Task: estimate the DFT (PBE) result for the rock-salt barium sulfide (110) surface (Fm3̄m) (13.7 Å film).
Answer: electron affinity 1.9 eV
In the lab, BaS (cubic, Fm-3m) shows an electron affinity of 0.84 eV (800 K).

Q: What does DFT (PBEsol) give for the silica (010) surface (Cc) (8.7 Å film)?
A: The electron affinity is 4.9 eV.
Measurements on SiO2 (amorphous) find an electron affinity of 0.9 eV (300 K, approximate).

Q: What does r2SCAN meta-GGA give for a 2D form of epsilon-molybdenum(VI) oxide (3 layers)?
A: The electron affinity is 6.6 eV.
Measurements on MoO3 (Pnma) find an electron affinity of 6.4 eV.

Q: What does DFT (PBE) give for the zinc-blende ZnTe (110) surface (4.3 Å film)?
A: The electron affinity is 2.8 eV.
Measurements on ZnTe (cubic, F-43m) find an electron affinity of 3.5 eV.

Task: estimate the DFT (PBE) result for the zinc metastannate (100) surface (C2/m) (6.3 Å film).
Answer: electron affinity 5.6 eV

Q: What does r2SCAN meta-GGA give for the (010) surface of gallium aluminum phosphide GaAl₂P₃ (Imm2) (11.6 Å film)?
A: The electron affinity is 4.3 eV.

Task: estimate the PBE+D3 result for a 2D form of Janus SnSSe (P3m1) (3 layers) (remark: doubtful).
Answer: electron affinity 5.8 eV

Q: What does DFT (PBE) give for the (0001) surface of β-Si3N4 (P63/m) (5.8 Å film)?
A: The electron affinity is 3.9 eV.
As measured, Si3N4 (amorphous) has an electron affinity of 2.1 eV.

Task: estimate the r2SCAN meta-GGA result for the CaFCl (112̄0) surface (P6₃/mmc) (9.8 Å film).
Answer: electron affinity 1.0 eV

Task: estimate the PBE+D3(BJ) result for a 2D form of platinum disulfide (P3̄m1) (1 layer).
Answer: electron affinity 4.6 eV

Task: estimate the HSE06 hybrid DFT result for the (11-20) surface of MgZnSe2 (R3m) (6.1 Å film).
Answer: electron affinity 3.1 eV

Task: estimate the DFT (PBEsol) result for the (0001) surface of 4H diamond (C) (P63/mmc) (16.5 Å film, hydrogen-capped).
Answer: electron affinity 0.8 eV

Q: What does PW91 give for the α-germanium telluride (112̄0) surface (6.2 Å film)?
A: The electron affinity is 4.3 eV.
Measurements on GeTe (R3m) find an electron affinity of 4.2 eV (2e+20 carriers per cm³, from Al-Al2O3-GeTe junction, tunnelling).

Task: estimate the MS2 result for the wurtzite cadmium selenide (101̄0) surface (P6₃mc) (3.8 Å film).
Answer: electron affinity 3.7 eV
As measured, CdSe (wurtzite, P63mc) has an electron affinity of 4.95 eV (300 K).

Q: What does DFT (PBEsol) give for a (001) slab of zirconium dioxide (about 8 Å thick, with Sn for the outermost Zr)?
A: The electron affinity is 4.6 eV.

Q: What does DFT (PBE) give for the CuPt-ordered Ga₀.₅Al₀.₅As (112̄0) surface (16.0 Å film)?
A: The electron affinity is 4.1 eV.

Q: What does DFT-LDA give for the ordered Cd₀.₅Zn₀.₅O (112̄0) surface (R3m) (10.0 Å film)?
A: The electron affinity is 5.3 eV.

Q: What does rev-vdW-DF2 give for a 2D form of SnCdSSe (R3m) (2 layers) (remark: doubtful)?
A: The electron affinity is 4.5 eV.

Task: estimate the DFT (PBE) result for the (11-20) surface of AlBN2 (P3m1) (7.1 Å film).
Answer: electron affinity 2.5 eV

Q: What does r2SCAN meta-GGA give for In substituting for Cd in a sheet of CdCl2 (25% In) (remark: doubtful)?
A: The electron affinity is 5.1 eV.

Q: What does r2SCAN+rVV10 give for a 2D form of gallium(II) sulfide (P6̄m2) (1 layer)?
A: The electron affinity is 3.7 eV.

Task: estimate the r2SCAN meta-GGA result for the (111) surface of vacancy-ordered double perovskite Cs2SnCl6 (Fm-3m) (12.4 Å film).
Answer: electron affinity 3.8 eV

Q: What does PBEsol+D3(BJ) give for the tetragonal silicon disulfide (110) surface (I4̄2d) (12.0 Å film)?
A: The electron affinity is 4.3 eV.

Task: estimate the DFT (PBE) result for the ilmenite-type zinc metatitanate (101̄1) surface (8.4 Å film).
Answer: electron affinity 3.9 eV

Task: estimate the r2SCAN+D3(BJ) result for a 2D form of BiSbSeTe₂ (P2/m) (1 layer).
Answer: electron affinity 4.4 eV

Task: estimate the DFT-LDA result for the (11-20) surface of CdHgTe2 (P3m1) (4.5 Å film).
Answer: electron affinity 3.6 eV

Q: What does DFT (PBEsol) give for the (110) surface of indium gallium phosphide InGa₂P₃ (Cmc2₁) (11.6 Å film)?
A: The electron affinity is 3.9 eV.

Q: What does DFT (PBE) give for the (11-20) surface of InGaPAs (R3m) (6.2 Å film)?
A: The electron affinity is 4.6 eV.

Task: estimate the PBE0@PBE result for the LiNbO3-type lithium tantalate (112̄0) surface (7.7 Å film).
Answer: electron affinity 2.9 eV

Q: What does WC give for the ordered Sn₀.₅Ge₀.₅S (010) surface (Cm) (7.7 Å film)?
A: The electron affinity is 3.8 eV.

Q: What does r2SCAN meta-GGA give for the ST12 germanium (001) surface (10.7 Å film, hydrogen-capped)?
A: The electron affinity is 3.8 eV.

Q: What does DFT-LDA give for the (010) surface of M'-YTaO4 (P2/c) (5.5 Å film)?
A: The electron affinity is 3.2 eV.